Calculated properties

L21 TiRu$_2$Sn
functional: WC
D(E) averaged from about 0.2 eV below to about 0.2 eV above E$_F$: 0.148 states/eV per atom